We ran optB88-vdW//r²SCAN+rVV10 on the reaction O-H* + MoO2Cl2 → O-MoO2Cl* + HCl at a full inhibitor layer of hexanethiol (bound by HexSH + OH* → C6H13S* + H2O; 4.5 per nm²) on amorphous Al2O3 with 7.2 OH per 100 Å² of surface (supercell area of 1.11 nm²) (remark: not checked against measurements; one patch of a glass that a learned potential made; the slab has a lower form) and found that its transition-state level, with the zero of energy at the separated reactants is 0.93 eV, its transition-state energy relative to the adsorbed state is 1.44 eV, its reaction energy with the products still adsorbed, referenced to the separated reactants is 0.47 eV and its reaction energy between isolated reactants and isolated products is 0.33 eV.

We ran r2SCAN on an O atom (bonded to 2 In and 1 Zn; 2.61 Å from the defect) at an O vacancy holding one H (charge -1; as H on metal; the missing O was bonded to 1 In, 1 Ga and 2 Zn; nearest metals Ga at 2.0 Å, In at 2.1 Å, Zn at 2.3 Å, Zn at 2.4 Å and In at 3.6 Å) in amorphous-phase InGaZnO4 (remark: such values missed their lab check; a learned potential made the glass; it may ionize in a larger cell; metals trap two of the electrons, and in HSE06 such forms are almost never as stable as charge +1) and found that its ¹⁷O quadrupole coupling C_Q (eQV_zz/h) is 4.73 MHz and its η (EFG) is 0.12.

We ran LDA on AlN (wurtzite), Mg content 12.5% and Si content 12.5% of cation sites (fully relaxed, one Al36Mg6Si6N48 SQS, uniform switching through the layered hexagonal (P6_3/mmc) structure) (remark: the same calculation in r2SCAN+rVV10 missed its lab check; real films switch at far lower fields) and found that its Ec,int from the path's maximum slope, forward direction is 28.0 MV/cm and its backward-switching intrinsic Ec, from the steepest gradient of the energy–polarization path is 28.0 MV/cm.

We ran B2GP-PLYP-D3(BJ)//ωB97X-D3(BJ) on the gas-phase dissociative ionization e⁻ + AlEt2Cl → AlEtCl⁺ + C2H5 + 2 e⁻ (remark: not checked against measurements) and found that its 0 K thermochemical limit for the reaction is 10.00 eV.